Nb2WS4Se2 (Cm) by r2SCAN+D3(BJ) => enthalpy of formation -1.07 eV atom⁻¹
PdAu, (100) film, about 9 Å thick ({0001} on the underlying hexagonal axes) by DFT-LDA => vacuum work function 5.74 eV
NbMoB (P21/m) by r2SCAN meta-GGA => electronic DOS in a window of about ±0.4 eV centered on the Fermi energy 0.354 states/eV per atom
Fe4Ni intermetallic (R-3m), (10-11) face, thickness t = 4.2 Å by DFT (PBEsol) => net magnetic moment μ 2.23 μB/atom